compound  space group  method  remark  alloy formation enthalpy from the I-42m parent compounds CuHg₂GaS₄ and CuHg₂GaTe₄ [meV per atom]
CuHg2GaTe2S2  C2  DFT-r2SCAN  -  20.64
CuHg2GaTe3S  Cm  r²SCANh  doubtful: it includes the strain energy of another functional's geometry  20.86